Calculated properties

Crystal	Symmetry	Theory	Plasma frequency [eV]	Rms Fermi velocity [×10⁵ m/s]	Resistivity times mean free path [×10⁻¹⁶ Ω m²]	Lowest plasma frequency [eV]	Highest plasma frequency [eV]	Resistivity times mean free path along best axis [×10⁻¹⁶ Ω m²]
Ca3Cu4Ga2	C2/m	DFT (r2SCAN)	3.93	5.12	18.8	2.25	5.08	12.7